Simulation summary

We ran rev-vdW-DF2 on Bi2 Ca1 S4 in R-3m and found that its minimum optical phonon frequency ω_min at the Γ point (imaginary modes negative) is 32.19 cm⁻¹.